Simulation summary

an O vacancy near the interface of Al2O3 on Al0.25Ga0.75N(0001), 0.8 Å into the amorphous Al2O3 from interface 1, the Ga face, (0001), of Al0.25Ga0.75N against Al2O3 by TASK (remark: one site in one model; a metastable level in HSE06; a nearby site is lower; a lower state of another sort isn't counted; a lower structure may be missing; the same calculation in HSE06 missed its lab check) => transition level above valence band of Al0.25Ga0.75N (+2/+1) 1.93 eV